Computed values

compound & space group & functional & remark & result \\
\hline
Ca6SiBi2 & P-62m & r²SCAN+rVV10 & - & stiffness matrix element C$_{11}$ 68.9 GPa; stiffness matrix element C$_{12}$ 27.5 GPa; stiffness matrix element C$_{13}$ 19.3 GPa; stiffness matrix element C$_{33}$ 68.3 GPa; stiffness matrix element C$_{44}$ 30.6 GPa \\
Y3Mn4Ge4 & Immm & DFT (r2SCAN) & - & stiffness matrix element C$_{44}$ 60.5 GPa; stiffness matrix element C$_{55}$ 64.4 GPa; stiffness matrix element C$_{66}$ 85.8 GPa \\
YPt & Cmcm, orthorhombic & DFT (r2SCAN) & - & stiffness matrix element C$_{11}$ 132 GPa; stiffness matrix element C$_{12}$ 72.3 GPa; stiffness matrix element C$_{13}$ 97.4 GPa; stiffness matrix element C$_{22}$ 175 GPa; stiffness matrix element C$_{23}$ 105 GPa; stiffness matrix element C$_{33}$ 149 GPa \\
SrTe3 & P-421m & r²SCAN+rVV10 & - & stiffness matrix element C$_{11}$ 53.7 GPa; stiffness matrix element C$_{12}$ 32.4 GPa; stiffness matrix element C$_{13}$ 15.9 GPa; stiffness matrix element C$_{33}$ 62.2 GPa; stiffness matrix element C$_{44}$ 19.7 GPa; stiffness matrix element C$_{66}$ 34.3 GPa \\
Fr$_2$AgInF$_6$ & Fm$\bar{3}$m, cubic & DFT (r2SCAN) & - & stiffness matrix element C$_{11}$ 62.7 GPa; stiffness matrix element C$_{12}$ 39.2 GPa; stiffness matrix element C$_{44}$ 15.3 GPa \\
LaMoO4F & P21/c & DFT (r2SCAN) & - & stiffness matrix element C$_{44}$ 19.0 GPa; stiffness matrix element C$_{55}$ 34.1 GPa; stiffness matrix element C$_{66}$ 25.4 GPa; stiffness matrix element C$_{15}$ -6.2 GPa; stiffness matrix element C$_{25}$ 1.8 GPa; stiffness matrix element C$_{35}$ -12.1 GPa \\
SrMg$_4$Ir$_2$ & P4$_2$/mnm, tetragonal & DFT (r2SCAN) & - & stiffness matrix element C$_{11}$ 88.9 GPa; stiffness matrix element C$_{12}$ 55.8 GPa; stiffness matrix element C$_{13}$ 55.3 GPa; stiffness matrix element C$_{33}$ 118 GPa; stiffness matrix element C$_{44}$ 42.4 GPa; stiffness matrix element C$_{66}$ 29.4 GPa \\
Ag$_2$InAlTe$_4$ & I$\bar{4}$, tetragonal & r²SCAN+rVV10 & - & stiffness matrix element C$_{11}$ 60.4 GPa; stiffness matrix element C$_{12}$ 40.1 GPa; stiffness matrix element C$_{13}$ 41.2 GPa; stiffness matrix element C$_{33}$ 57.3 GPa; stiffness matrix element C$_{44}$ 20.8 GPa; stiffness matrix element C$_{66}$ 21.0 GPa \\
Tl2Co(H2P2O7)2·2H2O & P-1 & r²SCAN+U & - & stiffness matrix element C$_{44}$ 10.2 GPa; stiffness matrix element C$_{55}$ 6.1 GPa; stiffness matrix element C$_{66}$ 7.6 GPa; stiffness matrix element C$_{14}$ -0.2 GPa; stiffness matrix element C$_{15}$ 1.9 GPa; stiffness matrix element C$_{16}$ 7.3 GPa \\
C$_{24}$H$_{34}$CoN$_2$O$_{10}$ & P$\bar{1}$, triclinic & r²SCAN+rVV10 & - & stiffness matrix element C$_{44}$ 12.6 GPa; stiffness matrix element C$_{55}$ 13.7 GPa; stiffness matrix element C$_{66}$ 11.3 GPa; stiffness matrix element C$_{14}$ 7.2 GPa; stiffness matrix element C$_{15}$ 6.8 GPa; stiffness matrix element C$_{16}$ 1.4 GPa \\
Pt$_6$Zn$_5$Al & Immm, orthorhombic & DFT (r2SCAN) & - & stiffness matrix element C$_{44}$ 85.2 GPa; stiffness matrix element C$_{55}$ 119 GPa; stiffness matrix element C$_{66}$ 83.4 GPa \\
Ba$_3$CuRu$_2$O$_9$ & C2/m, monoclinic & DFT (r2SCAN) & - & stiffness matrix element C$_{11}$ 226 GPa; stiffness matrix element C$_{12}$ 93.3 GPa; stiffness matrix element C$_{13}$ 80.6 GPa; stiffness matrix element C$_{22}$ 287 GPa; stiffness matrix element C$_{23}$ 89.8 GPa; stiffness matrix element C$_{33}$ 270 GPa \\
Cu$_3$Ag & Pmmn, orthorhombic & DFT (r2SCAN) & - & stiffness matrix element C$_{44}$ 84.4 GPa; stiffness matrix element C$_{55}$ 42.8 GPa; stiffness matrix element C$_{66}$ 79.4 GPa \\
BaBiO(AsO$_4$) & C2/m, monoclinic & DFT (r2SCAN) & elastically unstable & stiffness matrix element C$_{44}$ -35.0 GPa; stiffness matrix element C$_{55}$ 37.0 GPa; stiffness matrix element C$_{66}$ 34.8 GPa; stiffness matrix element C$_{15}$ -4.2 GPa; stiffness matrix element C$_{25}$ 12.7 GPa; stiffness matrix element C$_{35}$ -15.5 GPa \\
C$_{14}$H$_{22}$I$_2$N$_2$O$_4$PtS$_2$ & P$\bar{1}$, triclinic & r²SCAN+rVV10 & - & stiffness matrix element C$_{11}$ 16.7 GPa; stiffness matrix element C$_{12}$ 9.6 GPa; stiffness matrix element C$_{13}$ 12.0 GPa; stiffness matrix element C$_{22}$ 19.8 GPa; stiffness matrix element C$_{23}$ 11.2 GPa; stiffness matrix element C$_{33}$ 18.3 GPa \\
La$_2$InO$_2$ & I4/mmm, tetragonal & DFT (r2SCAN) & - & stiffness matrix element C$_{11}$ 116 GPa; stiffness matrix element C$_{12}$ 35.5 GPa; stiffness matrix element C$_{13}$ 33.2 GPa; stiffness matrix element C$_{33}$ 77.7 GPa; stiffness matrix element C$_{44}$ 22.2 GPa; stiffness matrix element C$_{66}$ 52.4 GPa \\
MgMn$_3$O(PO$_4$)$_3$ & P2$_1$/m, monoclinic & r²SCAN+U & - & stiffness matrix element C$_{46}$ 1.2 GPa \\
BaPd$_8$P$_4$ & I4/m, tetragonal & DFT (r2SCAN) & - & stiffness matrix element C$_{11}$ 174 GPa; stiffness matrix element C$_{12}$ 131 GPa; stiffness matrix element C$_{13}$ 108 GPa; stiffness matrix element C$_{33}$ 165 GPa; stiffness matrix element C$_{44}$ 41.1 GPa; stiffness matrix element C$_{66}$ 30.7 GPa \\
LiBaGe$_2$ & Pnma, orthorhombic & DFT (r2SCAN) & - & stiffness matrix element C$_{11}$ 99.5 GPa; stiffness matrix element C$_{12}$ 26.5 GPa; stiffness matrix element C$_{13}$ 11.7 GPa; stiffness matrix element C$_{22}$ 69.1 GPa; stiffness matrix element C$_{23}$ 12.5 GPa; stiffness matrix element C$_{33}$ 84.8 GPa \\
CaFe2As2 & I4/mmm & DFT (r2SCAN) & - & stiffness matrix element C$_{11}$ 124 GPa; stiffness matrix element C$_{12}$ 41.1 GPa; stiffness matrix element C$_{13}$ 39.7 GPa; stiffness matrix element C$_{33}$ 79.8 GPa; stiffness matrix element C$_{44}$ 11.4 GPa; stiffness matrix element C$_{66}$ 45.5 GPa \\
CaV(PO$_4$)$_2$ & C2/m, monoclinic & r²SCAN+U & - & stiffness matrix element C$_{44}$ 75.8 GPa; stiffness matrix element C$_{55}$ 54.8 GPa; stiffness matrix element C$_{66}$ 61.2 GPa; stiffness matrix element C$_{15}$ -26.1 GPa; stiffness matrix element C$_{25}$ -23.1 GPa; stiffness matrix element C$_{35}$ -8.1 GPa \\
NdOsO$_4$ & Pna2$_1$, orthorhombic & DFT (r2SCAN) & - & stiffness matrix element C$_{11}$ 206 GPa; stiffness matrix element C$_{12}$ 109 GPa; stiffness matrix element C$_{13}$ 142 GPa; stiffness matrix element C$_{22}$ 370 GPa; stiffness matrix element C$_{23}$ 134 GPa; stiffness matrix element C$_{33}$ 315 GPa \\
PdPt5Zn6 & P2/m & DFT (r2SCAN) & - & stiffness matrix element C$_{46}$ 12.5 GPa \\
Hf$_6$MnAs$_2$ & P$\bar{6}$2m, hexagonal & DFT (r2SCAN) & - & stiffness matrix element C$_{11}$ 230 GPa; stiffness matrix element C$_{12}$ 103 GPa; stiffness matrix element C$_{13}$ 93.9 GPa; stiffness matrix element C$_{33}$ 160 GPa; stiffness matrix element C$_{44}$ 99.2 GPa \\